compound; system; functional; remark; result
bare Cu(111) slab; "surface Cu atom (bonded to 9 Cu, and to Cl and W of the adsorbate; 0.1 Å above the adsorbate-free surface's top heavy atom; one of 3 alike) beside the adsorbed product of the step WCl5 → WCl4* + Cl*, coverage 1.14 per nm²"; RPBE ΔSCF on r²SCAN+rVV10 geometries; "its lab check passed, but had no case like this; may be in another magnetic state; the product may have lower forms"; "BE(Cu 2p3/2) relative to the Fermi edge with single-line experimental calibration 932.44 eV; Cu 2p3/2 binding energy shift relative to the substrate peak -0.37 eV"
a-InGaZnO (In:Ga:Zn = 3:1:1); "In atom (bonded to 6 O; 3.99 Å from the defect) at an O vacancy with one H 2.1 Å away (charge -1; as H on metal; the missing O was bonded to 1 In and 3 Zn; the metals nearest to the vacant site are Zn at 1.6 Å, Zn at 1.9 Å, In at 2.0 Å, Zn at 2.7 Å and Zn at 3.3 Å)"; DFT-r2SCAN; "not checked against measurements; a learned potential made the glass; it may ionize in a larger cell; metals trap two of the electrons, and in HSE06 such forms are almost never as stable as charge +1; without the cell's charged background, about 0.2 eV higher per unit of positive charge; with the core hole its sign may differ"; "initial-state ΔBE(In 1s) vs. the In mean in the defect-free film -0.04 eV; ΔEB(In 1s, initial state) with respect to the same site in the defect-free cell -0.22 eV"